Task: estimate the B3LYP-D4/C-PCM result for the intermediate in the aqueous cleavage of the Si-O bond of Si(CH3)(OH)2-OSiH3 (a cluster model of a low-k organosilicate) by F⁻ (4 further explicit waters, etchant at 1 mol/L, associative path; at this point: adduct).
Answer: Si-O distance (bond to the leaving group) 1.809 Å, Si-F distance (new bond) 1.765 Å and angle between the new bond and the bond to the leaving group 172 degrees

Q: What does DD-PBE0 on HSE06 geometries give for Pd on Hf's site in monoclinic HfO2 [P21/c] (charge +2, spin 1, about C1 symmetry)?
A: The net spin on all the Hf atoms is -0.05 electrons, the net spin on all the O atoms is 1.98 electrons and the net spin on all the Pd atoms is 0.07 electrons.

Task: estimate the ωB97X-D3(BJ) result for the reactant complex for gas-phase oxidative addition of CH₃CH₂I to MoBr₄ to give Mo(C₂H₅)Br₄I (triplet).
Answer: C-I distance (bond that the reaction breaks) 2.13 Å, C-I Mayer bond order (bond that the reaction breaks) 0.99, Mo-C distance (bond that the reaction forms) 3.86 Å, Mo-C Mayer bond order (bond that the reaction forms) 0.00, Mo-I distance (bond that the reaction forms) 2.84 Å and Mo-I Mayer bond order (bond that the reaction forms) 0.54

Task: estimate the r²SCAN result for an O atom (bonded to 3 Ga; 2.76 Å from the defect) at an O vacancy holding one H (charge +1; as H on metal; the missing O was bonded to 3 Ga; nearest metals Ga at 1.7 Å, Ga at 2.1 Å, Ga at 2.3 Å, Ga at 3.3 Å and Ga at 3.3 Å) in a-Ga₂O₃ (remark: not checked against measurements; a learned potential made the glass; without the cell's charged background, about 0.2 eV higher per unit of positive charge; with the core hole its sign may differ).
Answer: initial-state O 1s binding-energy shift (relative to its element's mean in the defect-free film) 0.31 eV and initial-state O 1s binding-energy shift (relative to the same atom without the defect) 0.52 eV

Q: What does LC-ωPBE-D3(BJ)/SMD//B3LYP-D4 give for Si-H bond scission in Si(SiH₃)F₂-H by HF₂⁻ and NH₄⁺ in aqueous solution (model of silicon) (3 further explicit waters, etchant at 1 mol/L, its parts already together, associative path) (remark: this method missed its lab check)?
A: The Gibbs energy of the reactant complex relative to the separated reactants (25 °C) is 25.7 kJ/mol, the Gibbs energy of the first intermediate relative to the separated reactants (adduct, 25 °C) is -4.3 kJ/mol, the Gibbs energy of the second transition state relative to the separated reactants (Si-F forms and H transfer, 25 °C) is 32.4 kJ/mol, the Gibbs energy of the second intermediate relative to the separated reactants (adduct, 25 °C) is 29.8 kJ/mol, the Gibbs energy of the third transition state relative to the separated reactants (Si-H breaks and H transfer, 25 °C) is 41.1 kJ/mol and the Gibbs energy of the product complex relative to the separated reactants (25 °C) is -110.3 kJ/mol.

Task: estimate the LAK on r2SCAN geometries result for an O atom (bonded to 4 In; 3.97 Å from the defect) at interstitial H (charge +1; as a hydroxyl; nearest metals In at 2.6 Å, In at 2.7 Å, In at 2.7 Å, In at 2.9 Å and In at 2.9 Å) in amorphous In2O3 (remark: such values missed their lab check; a learned potential made the glass).
Answer: quadrupole coupling C_Q of ¹⁷O -1.09 MHz

Q: What does RPBE-D3//r2SCAN+rVV10 give for OH adsorbed on AlN(10-10), with one OH on each top Al and one H on each top N (coverage 1.08 per nm², intact) (remark: not checked against measurements; the surface is metastable, as it has a lower form; at best metastable, as a reacted form is lower in r2SCAN+rVV10; a bond of the surface opens)?
A: The adsorption energy (negative if bound) is -0.35 eV.

Task: estimate the r2SCAN ΔSCF on r2SCAN+rVV10 geometries result for an N atom (in C6H18N3Si; bonded to 2 C and Si, and to Ta of the surface; one of 2 alike) of reacted SiH(NMe2)3 (split into C6H18N3Si (on Ta) and H (on Ta)) on adsorbate-free Ta(110) (coverage 0.81 per nm²) (remark: not checked against measurements; other products may be lower).
Answer: core-level N 1s binding-energy shift (relative to N bonded to 2 C and Si in gaseous SiH(NMe2)3, after adding the adsorbate-free surface's work function) 0.23 eV, initial-state part of the N 1s shift (relative to N bonded to 2 C and Si in gaseous SiH(NMe2)3, after adding the adsorbate-free surface's work function) 2.72 eV and final-state (screening) part of the N 1s shift (relative to N bonded to 2 C and Si in gaseous SiH(NMe2)3, after adding the adsorbate-free surface's work function) -2.49 eV

Task: estimate the r2SCAN+rVV10 result for a single Bi adatom on β-Si3N4(10-10) with 4.5 NH2 and 4.5 NH per nm² (unreacted with the surface) (remark: this method missed its lab check).
Answer: binding energy against the free atom (positive if bound) 0.32 eV

Task: estimate the LAK on r2SCAN geometries result for an O atom (bonded to 2 In and 1 Zn; 3.64 Å from the defect) at an O vacancy with one H 2.3 Å away (charge -1; as H on metal; the missing O was bonded to 2 In and 1 Ga; the metals nearest to the vacant site are Ga at 1.4 Å, In at 1.8 Å, In at 2.2 Å, Ga at 3.3 Å and Zn at 3.5 Å) in amorphous InGaZnO₄ cooled from the melt at 3 K/ps (remark: such values missed their lab check; a learned potential made the glass; metals trap two of the electrons, and in HSE06 such forms are almost never as stable as charge +1).
Answer: quadrupole coupling C_Q of ¹⁷O 4.01 MHz

Q: What does binary-encounter-Bethe (BEB) theory on G0W0 levels//ωB97X-D3(BJ) give for gaseous POCl (name: chlorooxophosphorus) (remark: not checked against measurements)?
A: The electron-impact ionization rate coefficient (Maxwellian electrons, kT = 2 eV) is 1.1e-16 m³/s, the electron-impact ionization rate coefficient (Maxwellian electrons, kT = 3 eV) is 1.1e-15 m³/s, the electron-impact ionization rate coefficient (Maxwellian electrons, kT = 5 eV) is 8.6e-15 m³/s and the electron-impact ionization rate coefficient (Maxwellian electrons, kT = 10 eV) is 5e-14 m³/s.

Q: What does r²SCAN give for the polar Pca2₁ phase of HfO₂ with 6.25 cat.% Sr and compensating vacancies on 3.12% of O sites ((001) film at -2% biaxial strain, one quasi-random Hf30Sr2O62 cell, uniform polarization reversal with oxygen crossing the cation planes, through Pbcm) (remark: not checked against measurements)?
A: The switching barrier is 136.7 meV per formula unit, the energy of the reversed state relative to the start, with the dopants left in place is 0.0 meV per formula unit and the spontaneous polarization (half the charge switched along c) is 62.7 μC/cm².

Q: What does RPBE give for Si at the Σ19 (331)[1-10] symmetric tilt grain boundary in fcc Al (one solute atom per 0.87 nm²) (remark: the same calculation in r2SCAN missed its lab check)?
A: The segregation energy from a substitutional site in bulk Al (negative if bound) (most stable site) is -0.25 eV.

Q: What does r2SCAN ΔSCF give for a Hf atom (bonded to 6 O at 2.08 to 2.38 Å; 3.9 Å from the defect's centre; 2.8 Å into the monoclinic HfO2(010) from the electrode's outer plane) at H on O's site (1.8 Å into the monoclinic HfO2(010) from the electrode's outer plane) in a stack of monoclinic HfO2(010) between Mo(110) electrodes (remark: atoms' shifts narrowly missed their lab check; one small model of the interface; atoms move off their sites; a final state screened by an electron from the metal, up to 1 eV under the poorly screened one; the oxide's binding energies are probably too high)?
A: The difference of the Hf 4f binding energy from that of gaseous HfF4 (the solid's counted from the Fermi level, and the gas's from the vacuum level) is -8.99 eV.

Task: estimate the G0W0@ωB97X-D3(BJ)//ωB97X-D3(BJ) result for gaseous C2F5I (name: pentafluoroiodoethane) (remark: not checked against measurements).
Answer: binding energy of occupied level 16 (counted from the highest, with levels of like energy grouped) 40.4 eV

Q: What does binary-encounter-Bethe (BEB) theory on G0W0 levels//ωB97X-D3(BJ) give for gaseous CaCl (name: calcium monochloride) (remark: this method missed its lab check)?
A: The peak total electron-impact ionization cross section is 8.64 Å².

Task: estimate the RPBE on rescaled r2SCAN geometries result for the titanium–oxygen pair, where titanium replaces aluminum and oxygen is displaced from the center of a vacant nickel site, in nickel monoaluminide (NiAl) [Pm3̄m, cubic] (CsCl type structure, 108-site supercell) (remark: not checked against measurements; may include binding to the vacancy beside O; only an order of magnitude, with no vibrational entropy).
Answer: log10 of the equilibrium pairing constant (the pairs' concentration over the product of the lone atoms', all per host atom, in dilute solution at 100 °C) 7.5 and log10 of the equilibrium pairing constant (the pairs' concentration over the product of the lone atoms', all per host atom, in dilute solution at 400 °C) 4.6

Q: What does harmonic transition-state theory on rev-vdW-DF2 give for the step in which adsorbed cyclo[C(CH₃)(SiH₂)CHCHCHCH] gives up H to the Si-terminated ZrSi₂(021) surface (axes c < a < b), leaving cyclo[C(CH₃)(SiH)CHCHCHCH]* (remark: this method missed its lab check on barriers; the barrier may be too low, as DFT didn't follow the whole path)?
A: The log10 of the forward rate constant in s⁻¹ (200 °C) is 9.0, the log10 of the forward rate constant in s⁻¹ (300 °C) is 10.0, the log10 of the forward rate constant in s⁻¹ (400 °C) is 10.7 and the log10 of the backward rate constant in s⁻¹ (300 °C, per site at unit coverages) is 7.9.

Q: What does RPBE//rev-vdW-DF2 give for SiBrI* → SiBr* + I* on the Sc/Si-terminated ScSi(010) surface (lattice constants c < a < b) (remark: no saddle was found on the path; further bonds break past the saddle)?
A: The energy of the proposed path's top above the adsorbed reactant is 0.14 eV.

Q: What does HSE06 ΔSCF on r2SCAN+rVV10 geometries give for a Cl atom (bonded to Ga of the surface) of the adsorbed product of the step TiCl4 → TiCl3* + Cl* on bare GaAs(110) (coverage 0.74 per nm²) (remark: not checked against measurements; the product may have lower forms)?
A: The core-level Cl 2p3/2 binding-energy shift (relative to Cl bonded to Ti in gaseous TiCl4) is -3.25 eV.

Q: What does TASK give for a Si vacancy with added 2 H near the interface of HfO2/SiO2 on Si(001) (3.0 Å into the Si from interface 1, the upper (001) face of Si against SiO2) (remark: one site in one model; the same calculation in HSE06 missed its lab check)?
A: The transition level above valence band of Si (0/-1) is 0.88 eV.

Task: estimate the r²SCAN result for cleavage fracture on a (101̄0) plane decorated with B_N substitutional defects in tantalum(III) nitride (TaN) [P6̄m2, hexagonal] (WC-type structure, 2.95 B per nm² or 1 per 4 primitive cells of the plane, neutral cell, cut between atomic planes 1.70 Å apart, with N outermost on one side and Ta on the other) (remark: r2SCAN probably overstates the clean faces' magnetism; the guest affects this cut only indirectly).
Answer: largest atomic magnetic moment (at a rigid opening of 1.4 Å) 0.50 μB, largest atomic magnetic moment (at a rigid opening of 2.2 Å) 0.60 μB and largest atomic magnetic moment (rigidly separated, far apart) 0.11 μB

Q: What does optB88-vdW//rev-vdW-DF2 give for iodine transfer from adsorbed SiI₂ to the Si-terminated (101̄1) surface of hexagonal MoSi₂ to form adsorbed SiI (remark: the same calculation in rev-vdW-DF2 missed its lab check; the surface itself rearranges)?
A: The activation barrier from the adsorbed reactant is 0.18 eV.

Q: What does r2SCAN-D4/SMD//B3LYP-D4 give for the aqueous reaction SiF(OH)2(CH3) + S(O)2(OH)(OOH) → SiF(OH)2(OCH3) + H2SO4 (undissociated molecules at 1 mol/L in pure water, no explicit solvent) (remark: checked against only a few measurements)?
A: The Gibbs energy of reaction at 25 °C is -332.8 kJ/mol.